DFT results

With DFT-r2SCAN, we obtain for C interstitial at the asymmetric 22° (10 -9 -1 7)/(5 -11 6 7) grain boundary in hcp Ru (site ranked 20 of 101 from the most stable by a learned potential, 0.84 solute atoms per nm²) (remark: not checked against measurements) a segregation energy, E_seg = E(segregated) − E(most stable site in bulk Ru) of -1.33 eV.